Computed values

| crystal | symmetry | measured | method | static relative permittivity |
|---|---|---|---|---|
| Li<sub>2</sub>Be<sub>2</sub>O<sub>3</sub> | C2/m | - | PBEsol | 10 |
| YNbO<sub>4</sub> | I4<sub>1</sub>/amd | - | r2SCAN | 13 |
| KN<sub>3</sub> | R-3m | KN3 (I4/mcm): static permittivity 6.9 | r2SCAN+rVV10 | 4 |
| KCN2H | Cm | - | r2SCAN | 6 |